We ran PBEsol on HSE06 geometries on Mn on Ge's site in rutile GeO2 (space group P42/mnm) (charge 0, spin 3/2, about D2h symmetry) and found that its net unpaired spin on all germanium atoms combined is 0.03 electrons, its net unpaired spin on all manganese atoms combined is 2.67 electrons and its net unpaired spin on all oxygen atoms combined is 0.30 electrons.
When the Ni adatom on the Se side of free-standing monolayer Janus 2H-MoSSe is calculated with dielectric-dependent range-separated hybrid r²SCAN, the stable charge state at midgap Fermi level is 0.00 e, the most positive stable charge state is 1 e and the lower end of the range of stable charges is 0.00 e.
We ran RPBE ΔSCF on r²SCAN+rVV10 geometries on a P atom (bonded to 4 O) of intact adsorbed PO(OMe)3 on clean Cu(111) (surface concentration Γ = 1.14 nm⁻²) (remark: its lab check passed, but had no case like this; the hole is probably overscreened in this small cell) and found that its BE(P 2p3/2) relative to the Fermi edge with single-line experimental calibration is 134.59 eV.
When a substrate-free ZrO<sub>2</sub> film 6 cation layers thick, cut parallel to the (111) plane of the monoclinic P21/c crystal (Sr-doped at the slab center, 1 Sr on Zr sites and 1 oxygen vacancy per 49 Å², unpassivated) is calculated with r²SCAN on r²SCAN+rVV10 geometries (remark: not checked against measurements), the doping reaction energy (reactant: rock-salt SrO, by-product: monoclinic ZrO<sub>2</sub>) is 1.299 eV per Sr and the magnitude of the dopant-induced change in the vacuum potential step across the slab is 0.31 eV.
We ran r2SCAN meta-GGA on decohesion at a (100) layer of selenium atoms substituting for molybdenum in Mo (space group Im-3m, No. 229) (Se areal density 2.52 nm⁻², i.e. 1 per 4 in-plane primitive cells, uncharged cell, interlayer spacing 1.58 Å at the cut) (remark: r2SCAN probably overstates the clean faces' magnetism) and found that its largest magnetic moment on any atom after rigid separation by 2.2 Å is 0.69 Bohr magnetons and its maximum local magnetic moment at large rigid separation is 0.70 Bohr magnetons.
When an ordered monolayer of the amine C18H39N (R-NH2 → RNH2*, R = octadecyl) on clean Ta(110) (areal density 3.72 nm⁻², 2-molecule supercell) is calculated with optB88-vdW on rev-vdW-DF2 geometries (remark: this kind of calculation missed its lab check; such changes were mostly too negative; noisy by about 0.05 eV), the overlayer-induced change in work function ΔW is -2.57 eV.
When the H-loss step SiH<sub>3</sub>I* → SiH<sub>2</sub>I* + H* on the ScSi(010) slab (Sc/Si-terminated, bulk cell edges c < a < b) is calculated with harmonic transition-state theory on r²SCAN+rVV10//rev-vdW-DF2 (remark: the same calculation in rev-vdW-DF2 missed its lab check on barriers; the path may rise further; the barrier may be far too high, as the path may not begin at the reactant's lowest pose; it probably has a faster way to split; only an estimate, as no saddle converged), the log10 γ at 300 °C, γ = reaction probability per gas-surface collision is 0.0.
When N on C's site next to interstitial N in 4H-SiC (space group P63mc) (in its lowest form at each charge) is calculated with HSE06 hybrid DFT (remark: the pair may not be bound; not checked against measurements), the transition level ε(2+/+) measured from the VBM is 0.38 eV, the rate of change with pressure of E<sub>T</sub> − E<sub>V</sub> for the (+2/+1) level is 4 meV/GPa and the ∂(E<sub>CBM</sub> − ε(+2/+1))/∂P is -1 meV/GPa.
We ran r²SCAN+rVV10 on an α-In2Se3-type monolayer of AlInSeTe2 (Te-Al-Se-In-Te from the bottom) (the polar form is the one with its fourfold metal below, in a form with sixfold metals and the middle anion centred (AbCaB), on the polar form's lattice) (remark: not checked against measurements) and found that its energy relative to the polar phase is 671.08 meV per 5-atom cell.
When V_O defect in amorphous In-Ga-Zn oxide, In/Ga/Zn = 2/1/2 (mean over 5 sites with 2 In + 1 Ga + 1 Zn around the O site, Fermi level at the conduction band minimum, against ½O2) is calculated with HSE06 hybrid DFT (remark: a learned potential made the glass; not checked against measurements), the E<sub>f</sub> (q = +2) is 2.62 eV.
When a pair made of substitutional lithium on the gallium site and substitutional sulfur on the nitrogen site in wurtzite GaN (space group P6<sub>3</sub>mc, No. 186) (net spin moment: 1 μB for charge 0, 0 μB for charge -1) is calculated with HSE06 hybrid DFT (remark: from an extrapolated curve; such barriers missed their lab check, and real ones can be far lower), the non-radiative electron-capture barrier by Marcus theory, starting from charge state 0 is 1.19 eV, the E<sub>b</sub>,p (classical, CC diagram, q = -1 before capture) is 0.02 eV and the ΔE<sub>b</sub> for h⁺ capture (Marcus), initial charge state -1 is 0.01 eV.
When an O atom (bonded to 1 Ga and 3 Zn; to 1 Ga and 2 Zn without the defect; 3.78 Å from the defect) at an O vacancy (charge 0; the missing O was bonded to 4 Zn; nearest metals Zn at 1.7 Å, Zn at 1.8 Å, Zn at 2.0 Å, Zn at 3.1 Å and Zn at 3.3 Å) in a-Ga-Zn-O (cation ratio Ga:Zn = 1:2) is calculated with r2SCAN meta-GGA (remark: such values missed their lab check; a learned potential made the glass), the NQCC C_Q for ¹⁷O is 3.28 MHz and the asymmetry parameter η of the electric field gradient tensor is 0.65.
We ran PBEsol ΔSCF on r²SCAN+rVV10 geometries on a surface Co atom (bonded to 9 Co, and to 2 C of the adsorbate; 0.1 Å above the adsorbate-free surface's top heavy atom; one of 3 alike) beside intact adsorbed thiophene on clean Co(0001) (surface concentration Γ = 1.19 nm⁻²) (remark: its lab check passed, but had no case like this; at best metastable, as a reacted form is lower; about the mean of a spin-split line) and found that its ΔBE(Co 2p3/2) vs. the substrate peak is -0.07 eV.
When monoclinic (P21/c) Hf0.5Zr0.5O2 with Zn on 3.12% of the cation sites and compensating vacancies on 1.56% of the O sites (clamped to the polar phase's (001) plane at -2% biaxial strain, in its own lowest orientation, one quasi-random Zr16Hf15ZnO63 cell) is calculated with r2SCAN meta-GGA (remark: not checked against measurements), the ΔE vs. polar Pca21 film is -42.6 meV per formula unit.
We ran DD-RSH-CAM on substitutional silicon on the selenium site in ordered Mg<sub>0.25</sub>Zn<sub>0.75</sub>Se (space group P-43m, No. 215) (chemically ordered alloy) and found that its nearest-neighbor Si-Zn distance (charge state 0) is 2.40 angstrom, its Si displacement from the ideal lattice site, charge state 0 is 0.15 angstrom, its nearest-neighbor Si-Zn distance (charge state -1) is 2.36 angstrom, its Si displacement from the ideal lattice site, charge state -1 is 0.16 angstrom, its nearest-neighbor Si-Zn distance (charge state -2) is 2.32 angstrom and its Si displacement from the ideal lattice site, charge state -2 is 0.06 angstrom.
We ran PBEsol ΔSCF on r²SCAN+rVV10 geometries on an O atom (bonded to Mo, and to Ta of the surface) of intact adsorbed MoO2Cl2 on amorphous Ta2O5 with 4.7 OH per nm² (coverage 0.79 per nm²) (remark: its lab check passed, but had no case like this; one small patch, and a learned potential made the glass; the surface is metastable, as it has a lower form) and found that its O 1s BE (vs. E<sub>vac</sub> of the adsorbate-free surface, one-point calibration to experiment) is 535.71 eV and its ΔBE(O 1s) vs. the substrate peak is 0.37 eV.